Simulation summary

Formula; Space group; Case; Method; Result; measured
CaCoNiSn2; I-4m2; -; PET-OMat-S (machine-learned potential); "Voigt–Reuss–Hill shear modulus 8.72 GPa; Young's modulus (Voigt–Reuss–Hill average) 25.05 GPa; C11 89.13 GPa; C12 37.74 GPa; C13 66.18 GPa; C33 106.7 GPa"; -
MgBi2O6; P-42_1m, tetragonal; -; DFT (PBEsol); "Voigt–Reuss–Hill shear modulus 52.25 GPa; Young's modulus (Voigt–Reuss–Hill average) 137.4 GPa; C11 151.3 GPa; C12 112.0 GPa; C13 88.93 GPa; C33 239.7 GPa"; -
FePt6Zn; P4/mmm, tetragonal; -; MACE-MPA-0 (machine-learned potential); "Voigt–Reuss–Hill shear modulus 82.34 GPa; Young's modulus (Voigt–Reuss–Hill average) 220.0 GPa; C11 299.7 GPa; C12 181.5 GPa; C13 188.2 GPa; C33 297.8 GPa"; -
YZn2Al; Cmcm, orthorhombic; -; PET-OMAD-S (machine-learned potential); "Voigt–Reuss–Hill shear modulus 45.30 GPa; Young's modulus (Voigt–Reuss–Hill average) 113.5 GPa; isotropic Poisson ratio (VRH) 0.253; longitudinal sound speed in the polycrystalline material 4.915 km/s; isotropic aggregate VS 2.826 km/s; Debye temperature from elastic wave velocities 356.2 K"; -
Hg4ZnSeTe4; Cm, monoclinic; -; Stillinger-Weber (force field); "Voigt–Reuss–Hill shear modulus 16.21 GPa; Young's modulus (Voigt–Reuss–Hill average) 43.56 GPa; isotropic Poisson ratio (VRH) 0.343; longitudinal sound speed in the polycrystalline material 2.968 km/s; isotropic aggregate VS 1.450 km/s; Debye temperature from elastic wave velocities 153.7 K"; -
vacancy-ordered double perovskite Rb2SeBr6; -; -; DFT (PBEsol); "Voigt–Reuss–Hill shear modulus 7.24 GPa; Young's modulus (Voigt–Reuss–Hill average) 18.47 GPa; C11 20.64 GPa; C12 10.30 GPa; C44 9.07 GPa"; -
Cd2HgSe2Te; Cm; -; Stillinger-Weber (force field); "Voigt–Reuss–Hill shear modulus 22.87 GPa; Young's modulus (Voigt–Reuss–Hill average) 59.34 GPa; isotropic Poisson ratio (VRH) 0.297; longitudinal sound speed in the polycrystalline material 3.464 km/s; isotropic aggregate VS 1.860 km/s; Debye temperature from elastic wave velocities 199.5 K"; -
Sc5Ag4Cd; P4/mmm, tetragonal; -; MACE-MPA-0 (machine-learned potential); "Voigt–Reuss–Hill shear modulus 33.61 GPa; Young's modulus (Voigt–Reuss–Hill average) 86.90 GPa; C11 96.27 GPa; C12 55.52 GPa; C13 57.49 GPa; C33 95.91 GPa"; -
Sc4AlSeS2; P2/m, monoclinic; -; SevenNet-l3i5 (machine-learned potential); "Voigt–Reuss–Hill shear modulus 35.43 GPa; Young's modulus (Voigt–Reuss–Hill average) 92.77 GPa; isotropic Poisson ratio (VRH) 0.309; longitudinal sound speed in the polycrystalline material 5.896 km/s; isotropic aggregate VS 3.100 km/s; Debye temperature from elastic wave velocities 382.1 K"; -
ordered SrSe0.25Te0.75; Cmmm, orthorhombic; on the lattice of Ca4SeTe3; DFT (PBEsol); "Voigt–Reuss–Hill shear modulus 30.58 GPa; Young's modulus (Voigt–Reuss–Hill average) 79.80 GPa; isotropic Poisson ratio (VRH) 0.305; longitudinal sound speed in the polycrystalline material 4.383 km/s; isotropic aggregate VS 2.323 km/s"; -
V7Pt; I4/mmm; -; MACE-MPA-0 (machine-learned potential); "Voigt–Reuss–Hill shear modulus 62.54 GPa; Young's modulus (Voigt–Reuss–Hill average) 170.8 GPa; C11 290.7 GPa; C12 181.2 GPa; C13 168.8 GPa; C33 292.6 GPa"; -
MgAg2SiTeSe3; Cm, monoclinic; -; PET-OMat-S (machine-learned potential); "Voigt–Reuss–Hill shear modulus 14.07 GPa; Young's modulus (Voigt–Reuss–Hill average) 38.21 GPa; isotropic Poisson ratio (VRH) 0.358; longitudinal sound speed in the polycrystalline material 3.633 km/s; isotropic aggregate VS 1.709 km/s; Debye temperature from elastic wave velocities 190.3 K"; -
Hg5ZnS3Se3; P3m1, trigonal; -; Stillinger-Weber (force field); "Voigt–Reuss–Hill shear modulus 23.54 GPa; Young's modulus (Voigt–Reuss–Hill average) 62.84 GPa; C11 97.32 GPa; C12 49.23 GPa; C13 44.25 GPa; C33 100.8 GPa"; -
Zn2CdTe3; Cmc2_1, orthorhombic; -; MACE-MPA-0+D3(BJ) (machine-learned potential); "Voigt–Reuss–Hill shear modulus 17.09 GPa; Young's modulus (Voigt–Reuss–Hill average) 45.90 GPa; isotropic Poisson ratio (VRH) 0.343; longitudinal sound speed in the polycrystalline material 3.559 km/s; isotropic aggregate VS 1.740 km/s; Debye temperature from elastic wave velocities 185.8 K"; -
SiC; P3m1, trigonal; -; DFT (PBEsol); "Voigt–Reuss–Hill shear modulus 165.7 GPa; Young's modulus (Voigt–Reuss–Hill average) 393.7 GPa; C11 482.4 GPa; C12 102.4 GPa; C13 48.91 GPa"; SiC (phase not stated): shear modulus = 192 GPa (ceramic, armour-grade tile, density 3.154 g/cm3, ultrasonic), Young's modulus = 450 GPa (ceramic, 298 K)
K2PdF3Cl; Amm2; -; r2SCAN meta-GGA; "Voigt–Reuss–Hill shear modulus 12.07 GPa; Young's modulus (Voigt–Reuss–Hill average) 31.00 GPa; isotropic Poisson ratio (VRH) 0.284; longitudinal sound speed in the polycrystalline material 3.459 km/s; isotropic aggregate VS 1.900 km/s"; -